First-principles data

Q: What does r2SCAN give for Ni6Cu2Al in P42/mnm?
A: The Fermi-level DOS projected onto Ni 3d orbitals (per eV per Ni atom) is 1.04, the Fermi-level DOS projected onto Cu 3d orbitals (per eV per Cu atom) is 0.21 and the Fermi-level DOS projected onto Al 3p orbitals (per eV per Al atom) is 0.17.

Q: What does r2SCAN give for Zr3NiPt2Zn3 in P-62m?
A: The Fermi-level DOS projected onto Zr 4d orbitals (per eV per Zr atom) is 0.99, the Fermi-level DOS projected onto Ni 3d orbitals (per eV per Ni atom) is 0.44, the Fermi-level DOS projected onto Pt 5d orbitals (per eV per Pt atom) is 0.16 and the Fermi-level DOS projected onto Zn 3d orbitals (per eV per Zn atom) is 0.013.

Q: What does r2SCAN give for MgMnB$_{4}$ in P6/mmm, no. 191?
A: The Fermi-level DOS projected onto Mn 3d orbitals (per eV per Mn atom) is 0.57 and the Fermi-level DOS projected onto B 2p orbitals (per eV per B atom) is 0.24.

Task: estimate the r2SCAN result for Sc$_{10}$Ge$_{3}$Sb$_{3}$ in P$\bar{6}$2m, no. 189.
Answer: Fermi-level DOS projected onto Sc 3d orbitals (per eV per Sc atom) 1.01, Fermi-level DOS projected onto Ge 4s orbitals (per eV per Ge atom) 0.004, Fermi-level DOS projected onto Ge 4p orbitals (per eV per Ge atom) 0.061, Fermi-level DOS projected onto Sb 5s orbitals (per eV per Sb atom) 0.005 and Fermi-level DOS projected onto Sb 5p orbitals (per eV per Sb atom) 0.051

Q: What does r2SCAN give for Mg$_{7}$Au$_{2}$Sn in I4/mmm, no. 139?
A: The Fermi-level DOS projected onto Au 5d orbitals (per eV per Au atom) is 0.027, the Fermi-level DOS projected onto Sn 5s orbitals (per eV per Sn atom) is 0.046 and the Fermi-level DOS projected onto Sn 5p orbitals (per eV per Sn atom) is 0.38.

Task: estimate the r2SCAN result for HfNb2Cr8Al in R3m.
Answer: Fermi-level DOS projected onto Hf 5d orbitals (per eV per Hf atom) 0.29, Fermi-level DOS projected onto Nb 4d orbitals (per eV per Nb atom) 0.41, Fermi-level DOS projected onto Cr 3d orbitals (per eV per Cr atom) 0.67 and Fermi-level DOS projected onto Al 3p orbitals (per eV per Al atom) 0.078

Task: estimate the r2SCAN result for Ti$_{4}$Ir$_{3}$Zn in Fmmm, no. 69.
Answer: Fermi-level DOS projected onto Ti 3d orbitals (per eV per Ti atom) 1.17, Fermi-level DOS projected onto Ir 5d orbitals (per eV per Ir atom) 0.35 and Fermi-level DOS projected onto Zn 3d orbitals (per eV per Zn atom) 0.016

Task: estimate the r2SCAN result for Ca$_{2}$Ag$_{3}$Al in Fmmm, no. 69.
Answer: Fermi-level DOS projected onto Ca 3d orbitals (per eV per Ca atom) 0.56, Fermi-level DOS projected onto Ag 4d orbitals (per eV per Ag atom) 0.052 and Fermi-level DOS projected onto Al 3p orbitals (per eV per Al atom) 1.44

Q: What does r2SCAN give for neptunium sesquicarbide in I$\bar{4}$3d, no. 220?
A: The Fermi-level DOS projected onto Np 6d orbitals (per eV per Np atom) is 0.24, the Fermi-level DOS projected onto Np 5f orbitals (per eV per Np atom) is 0.60 and the Fermi-level DOS projected onto C 2p orbitals (per eV per C atom) is 0.12.

Task: estimate the r2SCAN result for La2Pd2Sn in P4/mbm.
Answer: Fermi-level DOS projected onto La 5d orbitals (per eV per La atom) 0.64, Fermi-level DOS projected onto La 4f orbitals (per eV per La atom) 0.084, Fermi-level DOS projected onto Pd 4d orbitals (per eV per Pd atom) 0.11, Fermi-level DOS projected onto Sn 5s orbitals (per eV per Sn atom) 0.031 and Fermi-level DOS projected onto Sn 5p orbitals (per eV per Sn atom) 0.42

Task: estimate the r2SCAN result for FeNi$_{5}$ in C2/m, no. 12.
Answer: Fermi-level DOS projected onto Fe 3d orbitals (per eV per Fe atom) 0.49 and Fermi-level DOS projected onto Ni 3d orbitals (per eV per Ni atom) 0.84

Q: What does r2SCAN give for CaNi$_{2}$Ge in Pmmn, no. 59?
A: The Fermi-level DOS projected onto Ca 3d orbitals (per eV per Ca atom) is 0.16, the Fermi-level DOS projected onto Ni 3d orbitals (per eV per Ni atom) is 0.46, the Fermi-level DOS projected onto Ge 4s orbitals (per eV per Ge atom) is 0.024 and the Fermi-level DOS projected onto Ge 4p orbitals (per eV per Ge atom) is 0.36.